Calculated properties

CaRuSn (100) [P4/nmm], d_slab = 9.0 Å
functional: DFT-PBEsol
E_surf: 1.28 J/m^2